Task: estimate the DD-r²SCAN result for a Tc substitutional on Hf in monoclinic HfO$_{2}$ [No. 14] (N↑ − N↓ equivalent to 2 μB at q = +1 and 3 μB at q = 0) (remark: from an extrapolated curve; such barriers missed their lab check, and real ones can be far lower).
Answer: classical activation energy for electron capture at charge +1, from the CC diagram 1.91 eV